Computed values

wurtzite aluminum nitride (P63mc), pair made of a Ga-for-Al substitution and a Zn-for-Al substitution, charge 0, spin 1/2, about Cs symmetry, nucleus: Al with 4 N at 1.87 to 1.90 Å, 1.9 Å from the atom with the most spin by r2SCAN on HSE06 geometries → quadrupole coupling eQVzz/h of ²⁷Al 4.32 MHz, net spin on the atom (in its Voronoi cell) -0.004 electrons
sapphire (aluminum oxide), Co-for-Al substitution, charge -1, spin 3/2, about C3 symmetry, nucleus: Al with 6 O at 1.86 to 1.98 Å, 3.44 Å from the atom with the most spin, mean of 3 alike by r2SCAN on HSE06 geometries → quadrupole coupling eQVzz/h of ²⁷Al -4.25 MHz, net spin on the atom (in its Voronoi cell) 0.002 electrons